According to PET-OMat-S+D3(BJ) (machine-learned potential), chalcopyrite CuGaSe2 (+2.25% (110) biaxial strain) has a lowest zone-centre optic mode frequency (negative when imaginary) of 55.74 1/cm.

At the PET-OMAD-S (machine-learned potential) level, NbAg4 (space group I4/m) (-1% (001) biaxial strain) shows a lowest zone-centre optic mode frequency (negative when imaginary) of 120.4 1/cm.

At the DFT-PBEsol level, Sc2PbSnO6 (space group R3) (+3% (0001) biaxial strain) shows a lowest zone-centre optic mode frequency (negative when imaginary) of 74.15 1/cm.

According to DFT (r2SCAN), Heusler TaNi2Al ((001) biaxial strain, ε_∥ = +1%, ε_⊥ = 0) has a lowest zone-centre optic mode frequency (negative when imaginary) of 117.3 1/cm.